| Compound | Space group | System | Theory | Calculated band gap [eV] | expt. |
|---|---|---|---|---|---|
| perovskite BaSnO$_3$ | - | - | r2SCANh | 2.55 | band gap = 3.1 eV (perovskite) |
| CaW$_2$O$_6$ | Cmcm, orthorhombic | spin polarisation off | r2SCANh | 0.00 | - |